First-principles data

intermetallic NbVIr6 in P-6m2 by MACE-MPA-0 (machine-learned potential) → aggregate shear-wave velocity VS 3.021 km/s, elastic Debye temperature θD 410.2 K